First-principles data

Ta2Re4W in C2/m
functional: BEEF-vdW
remark: doubtful: it includes the strain energy of another functional's geometry
E_f: -0.09 eV per atom

SnGeSb4Te8, Bi substituting for Te (site 1 of 4) in a sheet, 1 in 16
functional: GGA-PBEsol
substitution energy: 1.06 eV